crystal & symmetry & case & functional & remark & result \\
\hline
FeMn$_{2}$Pt & I$\bar{4}$m2 & - & r²SCAN + SOC & - & magneto-crystalline anisotropy energy density K$_{MCA}$ 6.56 MJ/m³; MCA energy 0.75 meV per magnetic atom; magnetocrystalline anisotropy field μ₀H_A 28 T; magnetic hardness parameter κ 4.81; BH_max limit 71 kJ/m³ \\
AuLaSi$_{3}$Y & Fmmm & 197Au nuclear gamma resonance (NGR) spectrum & r2SCAN & - & quadrupolar splitting for Au 1.04 mm/s; principal component of the electric field gradient at the gold site 9.71 ×10²¹ V/m²; asymmetry parameter of the electric field gradient at Au 0.25 \\
Au$_{4}$Zr & I4/m & - & r2SCAN & - & unsigned quadrupole coupling constant (QCC) of Au 71.2 MHz; highest pure quadrupole resonance frequency of gold 35.6 MHz \\
Ag$_{2}$Au$_{2}$Ca$_{5}$ & Cmce & 197Au nuclear gamma resonance (NGR) spectrum & r2SCAN & - & quadrupolar splitting for Au -1.27 mm/s; principal component of the electric field gradient at the gold site -11.9 ×10²¹ V/m²; asymmetry parameter of the electric field gradient at Au 0.04 \\
amorphous HfO2 & - & Fe on Hf's site, mean over sites, Fermi level at the valence band's top, against bcc Fe and hcp Hf & r2SCAN & the same calculation in HSE06 failed its lab check; a learned potential made the glass & formation energy for q = 0 7.71 eV; formation energy for q = -1 8.78 eV; formation energy for q = -2 11.74 eV; formation energy for q = -3 16.25 eV \\
Mg2MnPd6 & P42/mnm & - & r²SCAN + SOC & - & orbital moment of Mn for c-axis magnetisation 0.016 μ_B; Mn orbital moment for magnetization along the a axis 0.016 μ_B \\
Br$_{12}$NaSn$_{5}$ & C2/m & - & HSE06 & - & maximum absolute site-projected moment within Sn spheres 0.23 μ_B; maximum absolute site-projected moment within Br spheres 0.11 μ_B \\
rhodium monotelluride (10$\bar{1}$0) [P6$_{3}$/mmc]/lead selenide (100) [Fm$\bar{3}$m] stack & - & - & r²SCAN+rVV10 with HSE06 band edges & this method failed a lab check: a barrier's change between two metals on one substrate & Schottky barrier Φ$_{n}$ 0.24 eV; Schottky barrier Φ$_{p}$ -0.09 eV \\